Computed values

r2SCAN+rVV10 predicts that Bi_4 cluster on Si(111):H with each top-layer Si atom bonded to one H (minimum-energy configuration found, non-reacted with the surface) (remark: this method missed its lab check) has a binding energy per atom against free atoms (positive if bound) of 2.07 eV and an energy to split into adsorbed clusters of 2 and 2 atoms of 3.29 eV. HSE06+D3(BJ)//r2SCAN+rVV10 gives a 4-atom Ag cluster on a free monolayer of MoS2, with one top S in 16 missing (lowest form found, unreacted with the surface) (remark: the same calculation in r2SCAN+rVV10 missed its lab check) a binding energy per atom against free atoms (positive if bound) of 2.22 eV.